## alpha-cristobalite SiO2 in P41212, (001) surface, 5.3 Å film
HSE06@PBE results
electron affinity (EA): 3.91 eV
observed: SiO2 (amorphous): electron affinity 0.9 eV (298 K)

## RuIrO4 in Cmmm, neutral Ru on the Ir site (Ru_Ir), biaxially strained by -1.5% in the (100) plane (tetragonal {110}), cell of 24 atoms
PBEsol results
density of states N(E) averaged over approximately EF ± 0.4 eV: 0.517 states/eV per atom

## ordered Hg0.25Zn0.75S(010) slab in Cm, 7.7 Å thick film
SevenNet-0 (machine-learned potential) results
surface energy γ: 0.29 J/m2

## ordered In0.25Ga0.75P0.75As0.125Sb0.125 in Cm
AM05 results
mixing energy relative to In8P6AsSb and Ga8P6AsSb in the Cm structure: 20.75 meV atom⁻¹

## GaAl4N5 in Imm2, C substituting for N (next to 2 Al and 2 Ga), 10% C
PBE+D3(BJ) results
computed energy of the lowest unoccupied state relative to the highest occupied state: 0.000 eV

## boron monoarsenide in P-6m2
PBE results
computed minimum direct band gap: 0.641 eV
observed: BAs (F-43m): smallest direct gap 4.12 eV (298 K, ellipsometry)

## Be5ZnO6 in P31m
LDA results
computed E_gap: 4.84 eV

## tin(II) oxide in Pmn2_1, two-dimensional (2D) nanosheet, thickness of 2 layers
LDA results
cleavage energy Ecl: 0.39 J/m2